1. Hf0.5Zr0.5O2 + 3.12 at.% Sr (cation basis), orthorhombic Pbca, antipolar, with 1.56% of O sites empty to balance the dopant charge, on a (001) polar-phase template at +2% epitaxial strain, in its own energetically favored orientation, one Zr16Hf15SrO63 quasirandom configuration: HSE06 on r2SCAN+rVV10 geometries (remark: not checked against measurements) energy relative to the polar Pca21 film -19.7 meV per formula unit
2. baddeleyite-type (P21/c) Hf0.5Zr0.5O2 with 1.56% of O sites left empty and no charge compensation of the vacancies, on a (111) polar-phase template at -2% epitaxial strain, in its own energetically favored orientation, one Hf16Zr16O63 quasirandom configuration: r2SCAN (remark: not checked against measurements; the monoclinic phase is strongly distorted) energy relative to the polar Pca21 film -1.4 meV per formula unit
3. P42/nmc tetragonal HfO2, Y on 6.25% of cation sites, compensating O vacancies on 1.56% of O sites, on a (111) polar-phase template at -2% epitaxial strain, in its own energetically favored orientation, one Hf30Y2O63 quasirandom configuration: LDA (remark: the same calculation in r2SCAN+rVV10 missed its lab check; the tetragonal cell is distorted, and is tetragonal only on average) energy relative to the polar Pca21 film 9.0 meV per formula unit
4. lanthanum and tantalum co-doped HfO2, antipolar orthorhombic phase (Pbca), at 6.25% and 6.25% of cation sites, respectively, on a (001) polar-phase template at +2% epitaxial strain, in its own energetically favored orientation, one Hf28La2Ta2O64 quasirandom configuration: PBEsol (remark: not checked against measurements) energy relative to the polar Pca21 film -17.8 meV per formula unit
5. Hf0.5Zr0.5O2 + 3.12 at.% Ba (cation basis), orthorhombic Pbca, antipolar, with 1.56% of O sites empty to balance the dopant charge, on a (001) polar-phase template at +1% epitaxial strain, in its own energetically favored orientation, one Zr16Hf15BaO63 quasirandom configuration: r2SCAN (remark: not checked against measurements) energy relative to the polar Pca21 film -17.9 meV per formula unit
6. Hf0.5Zr0.5O2 + 6.25 at.% Er (cation basis), orthorhombic Pbca, antipolar, with 1.56% of O sites empty to balance the dopant charge, on a (111) polar-phase template at 0% epitaxial strain, in its own energetically favored orientation, one Hf15Zr15Er2O63 quasirandom configuration: PBEsol (remark: not checked against measurements) energy relative to the polar Pca21 film -10.4 meV per formula unit
7. Hf0.5Zr0.5O2 + 12.5 at.% Ti (cation basis), orthorhombic Pbca, antipolar, on a (001) polar-phase template at +2% epitaxial strain, in its own energetically favored orientation, one Hf14Zr14Ti4O64 quasirandom configuration: r2SCAN+rVV10 (remark: not checked against measurements) energy relative to the polar Pca21 film -4.9 meV per formula unit
8. monoclinic (P21/c) ZrO2 with Y on 12.5% of the cation sites and compensating vacancies on 3.12% of the O sites, clamped to the polar phase's (001) plane at +2% biaxial strain, in its own lowest orientation, one quasi-random Zr28Y4O62 cell: PBEsol (remark: not checked against measurements; a more distorted form of the stress-free polar phase is lower) energy relative to the polar Pca21 film -72.4 meV per formula unit
9. tetragonal ZrO2:Ce (P42/nmc, Ce at 12.5% of cations), on a (111) polar-phase template at 0% epitaxial strain, in its own energetically favored orientation, one Zr28Ce4O64 quasirandom configuration: PBEsol (remark: the same calculation in r2SCAN+rVV10 missed its lab check) energy relative to the polar Pca21 film 6.2 meV per formula unit
10. P42/nmc tetragonal HfO2, In on 6.25% of cation sites, compensating O vacancies on 1.56% of O sites, on a (111) polar-phase template at +2% epitaxial strain, in its own energetically favored orientation, one Hf30In2O63 quasirandom configuration: PBEsol (remark: the same calculation in r2SCAN+rVV10 missed its lab check; the tetragonal cell is distorted, and is tetragonal only on average) energy relative to the polar Pca21 film 25.3 meV per formula unit
11. ZrO2 with the tetragonal P42/nmc structure, epitaxially strained to the (011) plane of the polar phase at -2% biaxial strain, in its own lowest-energy orientation: LDA (remark: the same calculation in r2SCAN+rVV10 missed its lab check) energy relative to the polar Pca21 film -8.8 meV per formula unit
12. Hf0.5Zr0.5O2 + 6.25 at.% Sn (cation basis), orthorhombic Pbca, antipolar, on a (111) polar-phase template at 0% epitaxial strain, in its own energetically favored orientation, one Hf15Zr15Sn2O64 quasirandom configuration: LDA (remark: not checked against measurements) energy relative to the polar Pca21 film -14.3 meV per formula unit
13. polar orthorhombic (Pca21) ZrO2 with uncompensated vacancies on 3.12% of the O sites, clamped to the polar phase's (001) plane at -2% biaxial strain, in its own lowest orientation, Zr32O62 cell: r2SCAN (remark: not checked against measurements) energy relative to the polar Pca21 film -19.5 meV per formula unit
14. HfO2 + 6.25 at.% Sr (cation basis), orthorhombic Pbca, antipolar, with 3.12% of O sites empty to balance the dopant charge, on a (111) polar-phase template at 0% epitaxial strain, in its own energetically favored orientation, one Hf30Sr2O62 quasirandom configuration: PBEsol (remark: not checked against measurements) energy relative to the polar Pca21 film -23.4 meV per formula unit
15. P42/nmc tetragonal Hf0.5Zr0.5O2, Ba on 6.25% of cation sites, compensating O vacancies on 3.12% of O sites, on a (001) polar-phase template at -2% epitaxial strain, in its own energetically favored orientation, one Hf15Zr15Ba2O62 quasirandom configuration: PBEsol (remark: the same calculation in r2SCAN+rVV10 missed its lab check; the tetragonal cell is distorted, and is tetragonal only on average) energy relative to the polar Pca21 film -4.3 meV per formula unit
16. polar orthorhombic (Pca21) HfO2 with Gd on 6.25% of the cation sites and compensating vacancies on 1.56% of the O sites, clamped to the polar phase's (111) plane at +3% biaxial strain, in its own lowest orientation, one quasi-random Hf30Gd2O63 cell: r2SCAN+rVV10 (remark: not checked against measurements) energy relative to the polar Pca21 film 0.0 meV per formula unit
17. O-deficient, La-doped monoclinic ZrO2 (P21/c), 6.25% of cation sites holding La and 1.56% of O sites empty for charge neutrality, on a (111) polar-phase template at 0% epitaxial strain, in its own energetically favored orientation, one Zr30La2O63 quasirandom configuration: PBEsol (remark: not checked against measurements; the monoclinic phase is strongly distorted) energy relative to the polar Pca21 film 54.7 meV per formula unit
18. HfO2 + 6.25 at.% Sc (cation basis), orthorhombic Pbca, antipolar, with 1.56% of O sites empty to balance the dopant charge, on a (111) polar-phase template at +2% epitaxial strain, in its own energetically favored orientation, one Hf30Sc2O63 quasirandom configuration: PBEsol (remark: not checked against measurements) energy relative to the polar Pca21 film 0.0 meV per formula unit
19. non-polar orthorhombic (Pbcn) HfO2 with uncompensated vacancies on 1.56% of the O sites, clamped to the polar phase's (001) plane at 0% biaxial strain, in its own lowest orientation, Hf32O63 cell: r2SCAN (remark: not checked against measurements) energy relative to the polar Pca21 film 56.9 meV per formula unit
20. P42/nmc tetragonal ZrO2, Nd on 6.25% of cation sites, compensating O vacancies on 1.56% of O sites, on a (111) polar-phase template at -2% epitaxial strain, in its own energetically favored orientation, one Zr30Nd2O63 quasirandom configuration: r2SCAN+rVV10 (remark: this method missed its lab check) energy relative to the polar Pca21 film -14.1 meV per formula unit
21. O-deficient, Ga-doped monoclinic ZrO2 (P21/c), 6.25% of cation sites holding Ga and 1.56% of O sites empty for charge neutrality, on a (111) polar-phase template at +3% epitaxial strain, in its own energetically favored orientation, one Zr30Ga2O63 quasirandom configuration: r2SCAN+rVV10 (remark: not checked against measurements; the polar phase is strongly distorted) energy relative to the polar Pca21 film -16.6 meV per formula unit